First-principles data

With HSE06-D3(BJ) on r2SCAN+rVV10 geometries, we obtain for a stack of two oppositely oriented SnS2 monolayers halfway between the AbC AcB and AbC BaC arrangements (P_⊥ = 4 GPa, sites bottom → top, anions uppercase) (remark: not checked against measurements; sensitive to the layer spacing, which this method didn't relax) a ΔE (ΔH) relative to AbC AcB stacking of 61.16 meV per unit cell.
With HSE06-D3(BJ) on r2SCAN+rVV10 geometries, we obtain for an antiparallel bilayer of PtS2 in AbC CbA stacking (under a vertical pressure of 1 GPa, sites lettered from the bottom, anions in capitals) (remark: not checked against measurements; sensitive to the layer spacing, which this method didn't relax) a ΔE (ΔH) relative to AbC AcB stacking of 223.20 meV per unit cell.
Calculations on a stack of two oppositely oriented PtSe2 monolayers halfway between the AbC AcB and AbC BaC arrangements (P_⊥ = 4 GPa, sites bottom → top, anions uppercase) with rev-vdW-DF2 (remark: not checked against measurements; sensitive to the choice of valence shells) yield a ΔE (ΔH) relative to AbC AcB stacking of 67.78 meV per unit cell and a vertical distance between the nearest atomic planes of adjacent layers of 2.580 angstrom.
With optB86b-vdW, we obtain for a stack of two oppositely oriented HfSe2 monolayers halfway between the AbC AcB and AbC BaC arrangements (P_⊥ = 2 GPa, sites bottom → top, anions uppercase) (remark: not checked against measurements; sensitive to the choice of valence shells) a ΔE (ΔH) relative to AbC AcB stacking of 25.10 meV per unit cell and a vertical distance between the nearest atomic planes of adjacent layers of 2.965 angstrom.
With optB86b-vdW, we obtain for 2L SnSe2 (antiparallel, AbC CbA) (P_⊥ = 2 GPa, sites bottom → top, anions uppercase) (remark: not checked against measurements; sensitive to the choice of valence shells) a ΔE (ΔH) relative to AbC AcB stacking of 245.49 meV per unit cell and a vertical distance between the nearest atomic planes of adjacent layers of 3.495 angstrom.